formula; system; theory; remark; result
α-cristobalite SiO2(101) surface with 4.9 single silanol groups per nm²; "Si atom (in a molecule with no bond to the surface; bonded to 3 O and C) of intact adsorbed (3-aminopropyl)triethoxysilane, coverage 0.61 per nm²"; r2SCAN on r2SCAN+rVV10 geometries; -; "Bader charge of Si (ground state) 3.09 e; Bader charge of Si (with the core hole, counting its charge) 2.94 e; adsorbate's gain of Bader electrons with the core hole (which overstates the charge transfer) 0.05"
Si(111), with one F on each top Si atom; "surface Si atom (bonded to 3 Si, and to Cl of the adsorbate; 1.6 Å below the adsorbate-free surface's top heavy atom) beside reacted HfCl4 (split into Cl3FHf (with F from the slab, on F) and Cl (on Si)), coverage 0.87 per nm²"; r2SCAN on r2SCAN+rVV10 geometries; "an idealized termination; other products may be lower"; "Bader charge of Si (ground state) 0.60 e; Bader charge of Si (with the core hole, counting its charge) -0.57 e"